## surface-hydroxylated m-HfO2(-111) (2.3 OH_t and 2.3 OH_br per nm²), surface O atom (bonded to 3 Hf, and to Si of the adsorbate; 0.9 Å below the adsorbate-free surface's top heavy atom) beside intact adsorbed SiH2(NEt2)2, adsorption density 0.57 nm⁻²
PBEsol ΔSCF on r2SCAN+rVV10 geometries results
remark: its lab check passed, but had no case like this
O 1s binding energy (referenced to the vacuum level of the adsorbate-free surface, calibrated to one measured line): 536.13 eV
O 1s CLS relative to the substrate component: 0.78 eV

## α-cristobalite SiO2(101) with 4.9 Q³ silanols/nm², O atom (in C9H17N2O3Zr; bonded to O and C; accepting an H bond from O) of the adsorbed product of the step O-Zr(C5H5)(NMe2)2* + O3 → O-Zr(C5H5)(NMe2)(NMeCH2-OOOH)* (earlier: ZrCp(NMe2)3 binds at O-H and loses NMe2 as HNMe2), adsorption density 0.61 nm⁻²
PBEsol ΔSCF on r2SCAN+rVV10 geometries results
remark: its lab check passed, but had no case like this; the product may have lower forms; less sure, as electrons probably drifted into a level that the hole pulls down
O 1s binding energy (referenced to the vacuum level of the adsorbate-free surface, calibrated to one measured line): 539.18 eV
O 1s CLS relative to the substrate component: 1.24 eV

## hydroxylated α-Al2O3(0001), with 15.3 bridging OH per nm², O atom (in C5O5W; bonded to C; 5.6 Å above the adsorbate-free surface's top heavy atom) of the adsorbed product of the step W(CO)6 → W(CO)5* + CO, coverage 0.73 per nm²
r2SCAN ΔSCF on r2SCAN+rVV10 geometries results
remark: its lab check passed, but had no case like this; the product may have lower forms
O 1s binding energy (referenced to the vacuum level of the adsorbate-free surface, calibrated to one measured line): 536.89 eV
O 1s CLS relative to the substrate component: 2.64 eV
initial-state contribution to the O 1s core-level shift relative to the substrate peak: 2.79 eV
final-state (screening) contribution to the O 1s binding energy shift from the substrate line: -0.15 eV